First-principles data

formula; case; method; remark; result
an isolated pair of neutral Sb and La atoms; lowest electronic state found, spin-unrestricted; scalar-relativistic r2SCAN; -; "S² expectation value at an internuclear distance of 0.8 Å 6.01; S² expectation value at an internuclear distance of 0.9 Å 12; S² expectation value at an internuclear distance of 1 Å 2.01; S² expectation value at an internuclear distance of 1.1 Å 2.01; S² expectation value at an internuclear distance of 1.2 Å 2.01; S² expectation value at an internuclear distance of 1.3 Å 2.01"
the reaction MoO2(NH)* → MoO(NH)* + O* on Mo/N-terminated β-Mo2N(001); -; rev-vdW-DF2; this method puts whole depositions too far uphill; reaction energy with each species adsorbed separately 0.17 eV
wurtzite Al₀.₆₇Sc₀.₃₃N with Mg on 18.8% of the cation sites and compensating vacancies on 6.25% of the N sites; fully relaxed, single Al₂₃Sc₁₆Mg₉N₄₅ SQS; r2SCAN+rVV10; -; "average Bader charge per Al atom 2.48 e; average Bader charge per Sc atom 1.88 e; average Bader charge per Mg atom 1.68 e; average Bader charge per N atom -2.27 e"
the reaction SiF2CH3* → SiFCH3* + F* on Si-terminated MnP-type RhSi(011) (axes b < a < c); -; r2SCAN+rVV10//rev-vdW-DF2; not checked against measurements; reaction energy with each species adsorbed separately -0.43 eV